Calculated properties

3C-SiC:Se (F-43m, 1.56% of C sites, [Se] = 7.6×10²⁰ cm⁻³), periodic neutral impurities, r2SCAN lattice of the undoped host, spin-orbit coupling neglected; LAK on r2SCAN geometries (remark: the same calculation in HSE06 missed its lab check); calculated change in the band gap on doping (between the host-like band edges): -0.129 eV